Formula	Symmetry	Case	Functional	Formation enthalpy [eV]
ordered Sn0.125Ge0.125Si0.75	P3m1, No. 156	neutral native germanium interstitial, 32-atom cell, from the pure elements	PBEsol	2.80